Computed values

compound	symmetry	system	theory	remark	result
Ga2Se2Te	I4_1md	+1.5% biaxial strain parallel to (001)	r2SCAN+D3(BJ)	doubtful	harmonic average of the effective mass of holes over crystal directions 0.544 m_0
Sr2UCu2S5	C2/m	+1.5% shear strain between [001] and [010]	GGA-PBEsol	-	max. atomic spin moment m_s 1.948 Bohr magnetons; strain energy per atom 0.459 meV atom⁻¹; shear stress component 0.472 GPa
Mn2Mg5Ga	Pbam	-	r²SCAN	-	atomic volume 18.9 Å^3/atom
Sc3BiTe2	Immm	-	rSCAN	-	D(E) averaged from about 0.2 eV below to about 0.2 eV above E_F 0.646 states/eV per atom
PdNi3B2	Fmm2	-	GGA-PBEsol	-	calculated energy band gap 0.00 eV
Mn3MoHf2	R-3m	-	r²SCAN	doubtful	D(E) averaged from about 0.2 eV below to about 0.2 eV above E_F 0.573 states/eV per atom; spin polarisation in the vicinity of the Fermi level 1.67 %; shear modulus (VRH average) 81.23 GPa; Hill-averaged Young's modulus 206.3 GPa; stiffness matrix element C11 264.4 GPa; stiffness matrix element C12 74.45 GPa
AgPdRhZr	Pmmm	-	PET-OMat-S (machine-learned potential)	-	K_0 161 GPa
C4H4I2CdN2	C2/c	-	MACE-MPA-0 (machine-learned potential)	doubtful: it includes the strain energy of another functional's geometry	E_form -0.15 eV per atom
MnNb2S4Se2	P3m1	spins alternating (0001) planes	rVV10	-	atomic volume 20.7 Å^3/atom
PbHg2STe2	Imm2	-	GGA-PBEsol	-	calculated minimum direct energy gap 0.643 eV
ZnCu2Pt2	R-3m	-	WC	doubtful: it includes the strain energy of another functional's geometry	E_form -0.11 eV per atom
Rh2NpGe2	I4/mmm	+1.5% biaxial strain in (110), no Poisson relaxation	GGA-PBEsol	-	⟨d_NN⟩ 2.588 angstrom; minimum first-shell coordination distance d_min of Np 3.138 angstrom; d_max from Np to its first coordination shell 3.340 angstrom
PdV2	Fmmm	-	GGA-PBEsol	-	atomic volume 13.5 Å^3/atom
TeAsCl	P3m1	-	LDA	-	E_form -0.44 eV per atom
Pb2TeSe6	P-31m	-	HSE12	-	calculated energy band gap 0.00 eV
ordered CuSr0.5Ca0.5MgSiN3	C2	-	GGA-PBEsol	-	electron effective mass 0.42 m_0
YCoZn4	F-43m	-	PBE0	-	calculated minimum direct energy gap 1.158 eV
ordered Ga0.5Al0.5P0.75Sb0.25	Cm	-	GGA-PBEsol	without LO-TO splitting	ω_max(Γ) 432 cm^-1
In4AgI5	R-3m	-	HSE	-	electron effective mass 0.40 m_0
ordered Sr0.25Ca1.75Ni	P1	+4.5% biaxial strain in (100), no Poisson relaxation	HSE	-	D(E) averaged from about 0.4 eV below to about 0.4 eV above E_F 0.596 states/eV per atom; strain energy per atom 18.42 meV atom⁻¹; average in-plane stress (tensile positive) 1.898 GPa
Sb2SSe2	P-3m1	-	rev-vdW-DF2	-	shear modulus (VRH average) 16.67 GPa; Hill-averaged Young's modulus 43.16 GPa; stiffness matrix element C11 82.44 GPa; stiffness matrix element C12 27.45 GPa; stiffness matrix element C13 18.57 GPa; stiffness matrix element C33 41.40 GPa
ordered Si0.5Sn0.5	P-3m1	-	HSE	doubtful	calculated minimum direct energy gap 0.895 eV
YInTlLaSe4	P2/m	-	r²SCAN	-	density 5.885 g/cc; ⟨d_NN⟩ 3.014 angstrom; a 7.411 angstrom; b 4.271 angstrom; unit-cell parameter c 8.073 angstrom; conventional unit cell angle β 107.7 deg
C16H28N2O2Hg	C2	-	HSE06+D3	-	mean bond length between the Hg site and its 4 nearest neighbours 2.257 angstrom
V2ZnSe4	C2/m	-	PBEsol+DMFT	-	largest persistent d-electron local moment in the paramagnet 0.862 Bohr magnetons; highest instantaneous on-site magnetic moment of the d electrons 2.012 Bohr magnetons; m*/m_band 1.981
WS3 (tungsten(VI) sulfide)	Pbcn	-	HSE06+D3(BJ)	-	calculated minimum direct energy gap 1.335 eV
Ga3Al2N4As	Cm	-	GAM	-	D(E) averaged from about 0.2 eV below to about 0.2 eV above E_F 0.040 states/eV per atom
Zr2LaNaO6	P4/mmm	-	HSE	-	calculated minimum direct energy gap 4.920 eV
CaLa2ZrO6	R-3	-	MACE-MPA-0 (machine-learned potential)	-	shear modulus (VRH average) 52.28 GPa; Hill-averaged Young's modulus 130.3 GPa; stiffness matrix element C11 202.8 GPa; stiffness matrix element C12 86.74 GPa; stiffness matrix element C13 31.52 GPa; stiffness matrix element C33 115.7 GPa
MnScSe3	Pnma	-	r²SCAN	-	E_form -1.29 eV per atom
In4GaAs3Bi2	Imm2	-	BEEF-vdW	-	D(E) averaged from about 0.2 eV below to about 0.2 eV above E_F 0.491 states/eV per atom
NiLi2Sr	Cmcm	-	SOGGA	-	D(E) averaged from about 0.2 eV below to about 0.2 eV above E_F 0.430 states/eV per atom